| Crystal | Symmetry | Functional | Calculated band gap [eV] |
|---|---|---|---|
| BaPdSc2Se6 | C2/m | HSE06 | 0.60 |